Computed values

HSE06 run on baddeleyite-type HfO2, F dopant on an O site next to a N dopant on an O site (F_{O}–N_{O}), charge -1, spin 1/2, on the O site with 4 Hf at a mean 2.20 Å and the O site with 3 Hf at a mean 2.08 Å, about C1 symmetry, nucleus: Hf with 7 O at 2.04 to 2.24 Å, 3.53 Å from the atom with the most spin (remark: hardly checked against measurements for such a metal; the orbital term is left out, and may be large; the isotropic part lacks core polarization) finished: principal component of A(¹⁷⁷Hf) with the smallest absolute value = 10.6 MHz, intermediate-magnitude principal value of the ¹⁷⁷Hf hyperfine tensor = 11.5 MHz, ¹⁷⁷Hf HFC principal value A_ii (greatest in magnitude) = 11.7 MHz